Calculated properties

Al2CuIr2NiZr2 (space group P-4m2, no. 115) by DFT (r2SCAN) → N(E) within ~0.4 eV of EF 0.605 states/eV per atom
Al2AsGaN2 (space group P1, no. 1) by DFT (r2SCAN) → N(E) within ~0.4 eV of EF 0.049 states/eV per atom
Cr2Ru (space group Fd-3m), neutral Ru vacancy, 24-atom cell by DFT (PBEsol) → N(E) within ~0.4 eV of EF 0.905 states/eV per atom
IrSc5Zn4 (space group P4/mmm, no. 123), Lu atom occupying a Sc lattice site (site 1 of 3), 1 in 20 by DFT (r2SCAN) → N(E) within ~0.4 eV of EF 0.637 states/eV per atom
SrCaBi6 (space group P4/mmm) by DFT (PBEsol) (remark: doubtful) → N(E) within ~0.4 eV of EF 0.526 states/eV per atom
Al5HfNi (space group P4/mmm, no. 123), Ti atom occupying a Hf lattice site, 1 in 4 by HISS → N(E) within ~0.4 eV of EF 0.293 states/eV per atom
SrVCoP2 (space group I-4m2) by hybrid DFT (HSE06) → N(E) within ~0.4 eV of EF 0.271 states/eV per atom, spin polarization P close to the Fermi level 15.43 %, largest local spin magnetic moment μ_spin 1.577 μB
Co3Ga (space group Fm-3m, no. 225), Ni atom occupying a Co lattice site (next to 8 Co), 1 in 24 by GAM → N(E) within ~0.4 eV of EF 1.190 states/eV per atom, spin polarization P close to the Fermi level -69.96 %, net spin magnetization integrated over the cell 35.72 μB, largest local spin magnetic moment μ_spin 1.941 μB
Sc3Si2 (space group P4/mbm), As substituting for Si, 1 in 12 by vdW-DF3-opt2 → N(E) within ~0.4 eV of EF 0.906 states/eV per atom
La2MgRh4Si3 (space group P-4m2, no. 115), neutral Rh-on-Si antisite (5-fold site), 30-atom cell by vdW-DF → N(E) within ~0.4 eV of EF 0.564 states/eV per atom
YRh2Sn (space group I4/mmm) by hybrid DFT (HSE06) → N(E) within ~0.4 eV of EF 0.282 states/eV per atom
NbTi2Zn (space group I4/mmm, no. 139), neutral Ti vacancy, 36-atom cell by hybrid DFT (HSE06) → N(E) within ~0.4 eV of EF 0.687 states/eV per atom
Al5Ir (space group I4/mcm, no. 140), neutral Al interstitial, 24-atom cell by hybrid DFT (HSE06) → N(E) within ~0.4 eV of EF 0.167 states/eV per atom
Ag2FeO4Zn (space group P2/m, no. 10) by DFT (r2SCAN) → N(E) within ~0.4 eV of EF 0.194 states/eV per atom, spin polarization P close to the Fermi level 57.27 %, largest local spin magnetic moment μ_spin 3.351 μB
Co5Pd3 (space group I4/mmm, no. 139) by DFT (PBEsol) → N(E) within ~0.4 eV of EF 1.117 states/eV per atom, spin polarization P close to the Fermi level -70.59 %, VRH shear modulus G 107.5 GPa, Hill-averaged Young's modulus 276.6 GPa, elastic tensor component C11 393.4 GPa, elastic tensor component C12 95.87 GPa
GeSi12Sn3 (space group Cm, no. 8), Ga atom occupying a Sn lattice site (next to 3 Si and 1 Sn), 1 in 9 by DFT (PBEsol) (remark: doubtful: the average over energy may be far from the value at the Fermi level itself, and can even change the other way) → N(E) within ~0.4 eV of EF 0.099 states/eV per atom
Ga2Mg3Zn3 (space group Cmcm, no. 63) by DFT (PBEsol) → N(E) within ~0.4 eV of EF 0.297 states/eV per atom
Pd4Sc5Si6 (space group C2/m, no. 12), Mg atom occupying a Sc lattice site (12-fold site), 1 in 10 by HISS+SOC → N(E) within ~0.4 eV of EF 0.220 states/eV per atom
CGa2Mo2 (space group P63/mmc, no. 194), Ir atom occupying a Mo lattice site, 1 in 16 by DFT (r2SCAN) → N(E) within ~0.4 eV of EF 0.390 states/eV per atom
Sc2TeSe (space group P-6m2) by DFT (PBEsol) → N(E) within ~0.4 eV of EF 0.725 states/eV per atom
C3Hf4S (space group R-3m, no. 166), neutral interstitial O, 32-atom cell by optPBE-vdW → N(E) within ~0.4 eV of EF 0.200 states/eV per atom
ScTiIr (space group P31m), W substituting for Ti, 1 in 9 by hybrid DFT (HSE06) → N(E) within ~0.4 eV of EF 0.676 states/eV per atom
AuGa6Ru5 (space group Immm, no. 71) by DFT (r2SCAN) → N(E) within ~0.4 eV of EF 0.420 states/eV per atom
Ba3Pd4Au4 (space group I-42m), neutral Au-on-Pd antisite, 33-atom cell by v2-sregTM (remark: doubtful: the average over energy may be far from the value at the Fermi level itself, and can even change the other way) → N(E) within ~0.4 eV of EF 0.225 states/eV per atom
WTi2VO8 (space group Cmmm), neutral W-on-Ti antisite, 24-atom cell by hybrid DFT (HSE06) (remark: not the ground state) → N(E) within ~0.4 eV of EF 0.136 states/eV per atom, spin polarization P close to the Fermi level 70.00 %, net spin magnetization integrated over the cell 6 μB, largest local spin magnetic moment μ_spin 2.044 μB
AsCu3Te4 (space group Pmn21, no. 31), Pb atom occupying an As lattice site, 1 in 4 by hybrid DFT (HSE06) → N(E) within ~0.4 eV of EF 0.203 states/eV per atom
Zn3Zr2 (space group P4/mbm, no. 127) by optB88-vdW → N(E) within ~0.4 eV of EF 0.538 states/eV per atom
PbS6Ta3 (space group P63/mcm, no. 193) by DFT (r2SCAN) → N(E) within ~0.4 eV of EF 0.295 states/eV per atom
Al3Hf2Pd (space group P63/mmc, no. 194), neutral Hf vacancy, 36-atom cell by HSEsol → N(E) within ~0.4 eV of EF 0.583 states/eV per atom
AuBa3Ca (space group R-3m, no. 166) by DFT (PBEsol) → N(E) within ~0.4 eV of EF 1.225 states/eV per atom
InPtRh2 (space group P4/mmm, no. 123) by DFT (r2SCAN) → N(E) within ~0.4 eV of EF 0.830 states/eV per atom
NbPt2S8Sn (space group C2/m, no. 12), neutral Sn interstitial, 24-atom cell by rVV10 (remark: doubtful: the average over energy may be far from the value at the Fermi level itself, and can even change the other way) → N(E) within ~0.4 eV of EF 0.297 states/eV per atom